When thermal ALD of NiAl on Al-terminated NiAl(100) from Ni(CO)4, then Al(CH3)2Cl, then H2 (doses: 10 Pa for 2 s then 100 Pa for 10 s then 100 Pa for 10 s, with 5 s purges) is calculated with a mean-field microkinetic model on r²SCAN+rVV10//rev-vdW-DF2 (worse than guessing on published processes) (remark: this model missed its lab check; growth from the precursor alone may be false; the model has no sink for the precursor's carbon, so any that stays limits growth; saturation is unsure, as dense layers rebuild the surface; unlimited, CVD-like growth from an endless supply of gas, with solid C favoured; the precursor alone deposits more if its residues can form a compound), the net Al growth per cycle at 300 °C is 71 atoms/nm² and the net Ni growth per cycle at 300 °C is 59 atoms/nm².